DD-PBE0 on HSE06 geometries predicts that an Ir-on-Al substitution in wurtzite AlN (charge +1, spin 1/2, about C1 symmetry, nucleus: N with 3 Al at 1.87 to 1.92 Å and 1 Ir at 1.99 Å, 1.99 Å from the atom with the most spin) has an a_iso(¹⁴N) of 10.1 MHz, a ¹⁴N anisotropic hyperfine constant b (A∥ = a + 2b) of 6.39 MHz, a ¹⁴N nuclear quadrupole coupling constant of 2.63 MHz and a Voronoi spin population of the atom of 0.111 electrons.